crystal & space group & method & absolute value of eQV_zz/h at the bromine nucleus [MHz] & highest NQR transition frequency for Br [MHz] \\
\hline
Cs₄OBr₂ & I4/mmm, #139 & r2SCAN+rVV10 & 21.5 & 10.8 \\